the gas-phase silylation Pt(CH3)2(cod) + SiH4 → Pt(SiH3)(CH3)(cod) + CH4 (cod: 1,5-cyclooctadiene) was studied in r2SCAN-D4//ωB97X-D3(BJ) (remark: not checked against measurements), where its transition-state enthalpy at 298 K (relative to the separated reactants, singlet path, step 1 of 2) equals 56.7 kJ/mol.
Within r2SCAN-D4//ωB97X-D3(BJ), the gas-phase ligand exchange Rh(CH2CHCH2)3 + AlH3 → RhH(CH2CHCH2)2 + AlH2(CH2CHCH2) (remark: not checked against measurements; one step's saddle wasn't found in DFT) is found to have a transition-state enthalpy at 298 K (relative to the separated reactants, singlet path, step 1 of 2) of -23.7 kJ/mol.
Within PBE0-D3(BJ)//ωB97X-D3(BJ), the gas-phase ligand exchange SiH2Cl2 + Al(N(CH3)2)3 → SiHCl2N(CH3)2 + AlH(N(CH3)2)2 (remark: not checked against measurements; a lower saddle may exist) is found to have a transition-state enthalpy at 298 K (relative to the separated reactants, singlet path, step 1 of 2) of -17.0 kJ/mol.
Within ωB97M-V//ωB97X-D3(BJ), the gas-phase insertion pathway from MoOCl3 + SiH2 to MoO(SiH2Cl)Cl2 (remark: this method missed its lab check on activation energies) is found to have a transition-state enthalpy at 298 K (relative to the separated reactants, doublet path, step 2 of 2) of -219.1 kJ/mol.
the gas-phase silylation IrCp(CO)2 + SiH4 → Ir(SiH3)(CO)2 + CpH was studied in ωB97M-V//ωB97X-D3(BJ) (remark: not checked against measurements; a lower saddle may exist), where its transition-state enthalpy at 298 K (relative to the separated reactants, singlet path, step 1 of 2) equals 115.3 kJ/mol.
Within PBE0-D3(BJ)//ωB97X-D3(BJ), the gas-phase oxidative addition Ru(C2H5)Cp(CO) + CH4 → RuH(C2H5)(CH3)Cp(CO) (remark: the same calculation in ωB97M-V missed its lab check on activation energies; a lower saddle may exist) is found to have a transition-state enthalpy at 298 K (relative to the separated reactants, singlet path, step 2 of 2) of 67.5 kJ/mol.
Within PBE0-D3(BJ)//ωB97X-D3(BJ), the gas-phase ligand exchange Mo(CH2CHCH2)Cp(CO)2 + Al(CH3)3 → Mo(CH2CHCH2)(CH3)(CO)2 + Al(CH3)2Cp (remark: not checked against measurements) is found to have a transition-state enthalpy at 298 K (relative to the separated reactants, singlet path, step 1 of 2) of 141.9 kJ/mol.
the homogeneous gas reaction in which TiCl4 and Al(C2H5)3 swap ligands to yield Ti(C2H5)Cl3 and Al(C2H5)2Cl was studied in PW6B95-D3(BJ)//ωB97X-D3(BJ) (remark: not checked against measurements), where its transition-state enthalpy at 298 K (relative to the separated reactants, singlet path, step 2 of 2) equals -38.1 kJ/mol.